Calculated properties

Compound; Space group; Case; observed; Theory; Remark; Result
TeO2; P21/c; -; TeO2 (P41212): formation enthalpy = -77.69 kcal/mol, or -1.123 eV/atom (298 K); r²SCAN+rVV10; -; E_f -1.09 eV atom⁻¹
LiSr15(O2)16; Cm, No. 8; -; -; r²SCAN0; the magnetic order is undecided; net magnetization 0.02 μB/atom
Hf15TiO9N15; R3, No. 146; -; -; r2SCAN meta-GGA; -; average volume per atom 12.6 A^3/atom
sphalerite (zinc(II) sulfide); -; -; band gap = 3.6 eV (sphalerite, at Γ); HSE06 hybrid DFT; -; calculated VBM–CBM gap 3.37 eV
Y2Ni2O7; Fd-3m, No. 227; -; -; HSEsol; -; calculated VBM–CBM gap 1.93 eV
corundum-type Mg4Ta2O9; P-3c1; (0001) surface; -; r2SCAN meta-GGA; -; E_surf 1.23 J m-2
InGa3Sb2As2; C2, No. 5; -; -; r²SCAN+rVV10; -; "modulus of elasticity in shear 36 GPa; Young's modulus (Y) 89 GPa"
BiMo2O7(O3); P2_1/m, No. 11; -; -; r²SCAN+rVV10; -; "exfoliation energy 27.9 meV/Å^2; exfoliation energy per unit area without the van der Waals term 13.4 meV/Å^2"